DFT results

MgGa₂Te₂Se₂ (P1)
functional: r2SCAN+rVV10
single-axis rms displacement u_rms (Mg, 298 K): 0.128 Å
single-axis rms displacement u_rms (Ga, 298 K): 0.115 Å
single-axis rms displacement u_rms (Te, 298 K): 0.114 Å
single-axis rms displacement u_rms (Se, 298 K): 0.115 Å

ZrTi2O6 (Cm)
functional: DFT (r2SCAN)
single-axis rms displacement u_rms (Zr, 298 K): 0.078 Å
single-axis rms displacement u_rms (Ti, 298 K): 0.065 Å
single-axis rms displacement u_rms (O, 298 K): 0.086 Å

cubic pyrochlore Ca₂Ta₂O₇
functional: DFT (r2SCAN)
single-axis rms displacement u_rms (Ca, 298 K): 0.100 Å
single-axis rms displacement u_rms (Ta, 298 K): 0.063 Å
single-axis rms displacement u_rms (O, 298 K): 0.079 Å

CrNbSe₄S (P2₁/m)
functional: r2SCAN+rVV10
single-axis rms displacement u_rms (Cr, 298 K): 0.089 Å
single-axis rms displacement u_rms (Nb, 298 K): 0.078 Å
single-axis rms displacement u_rms (Se, 298 K): 0.093 Å
single-axis rms displacement u_rms (S, 298 K): 0.081 Å

ScIr₃B₄ (P6₃/m)
functional: DFT (r2SCAN)
single-axis rms displacement u_rms (Sc, 298 K): 0.060 Å
single-axis rms displacement u_rms (Ir, 298 K): 0.052 Å
single-axis rms displacement u_rms (B, 298 K): 0.073 Å

CdGa2SnAs4 (I-42m)
functional: r2SCAN+rVV10
single-axis rms displacement u_rms (Cd, 298 K): 0.118 Å
single-axis rms displacement u_rms (Ga, 298 K): 0.102 Å
single-axis rms displacement u_rms (Sn, 298 K): 0.096 Å
single-axis rms displacement u_rms (As, 298 K): 0.096 Å

Rb2Pd3S4 (Fddd)
functional: DFT (r2SCAN)
single-axis rms displacement u_rms (Rb, 298 K): 0.176 Å
single-axis rms displacement u_rms (Pd, 298 K): 0.126 Å
single-axis rms displacement u_rms (S, 298 K): 0.137 Å

TlSmW₂O₈ (C2/c)
functional: DFT (r2SCAN)
single-axis rms displacement u_rms (Tl, 298 K): 0.129 Å
single-axis rms displacement u_rms (Sm, 298 K): 0.069 Å
single-axis rms displacement u_rms (W, 298 K): 0.064 Å
single-axis rms displacement u_rms (O, 298 K): 0.090 Å